r²SCAN+rVV10 run on LiTlTcCl6 (P-31c) finished: occupied Cl 3p band centre relative to the VBM = -2.33 eV
DFT-r2SCAN run on Li2ZrF6 (C2/c) finished: energy above the convex hull = 37 meV atom⁻¹, cohesive energy (E_coh) = 5.22 eV per atom, density = 3.98 g/cm3
r²SCAN+rVV10 run on KAlBr4 (Pnna) finished: mean Bader charge on potassium atoms = 0.86 e, mean Bader charge on aluminum atoms = 2.36 e, mean Bader charge on bromine atoms = -0.81 e
DFT-r2SCAN run on Si(SeO3)2 (P2_1/c) finished: energy above the convex hull = 13 meV atom⁻¹, cohesive energy (E_coh) = 4.44 eV per atom, density = 3.96 g/cm3